low-cristobalite SiO2(101) with 4.9 single silanol groups per square nanometre, reaction O-SiMe3* + ZrCl4 → O-ZrCl3* + SiMe3Cl (inhibitor's displacement; following O-H* + SiMe3(NMe2) → O-SiMe3* + HNMe2; the grafted Si is bonded to one O of the surface), A = 1.63 nm² per surface cell | r2SCAN+rVV10 | Zr-O distance at the transition state (a bond that the reaction forms): 2.19 Å | Si-Cl distance at the transition state (a bond that the reaction forms): 2.77 Å | Si-O distance at the transition state (a bond that the reaction breaks): 2.48 Å | Zr-Cl distance at the transition state (a bond that the reaction breaks): 2.42 Å | lower bound on the transition state's imaginary frequency: 153 cm-1
unpassivated monoclinic HfO2(-111) surface, reaction ZrCl4 → ZrCl3* + Cl* (dissociative adsorption), A = 1.31 nm² per surface cell | r2SCAN+rVV10 | Zr-O distance at the transition state (a bond that the reaction forms): 1.94 Å | Cl-Hf distance at the transition state (a bond that the reaction forms): 2.59 Å | Zr-Cl distance at the transition state (a bond that the reaction breaks): 3.48 Å | lower bound on the transition state's imaginary frequency: 90 cm-1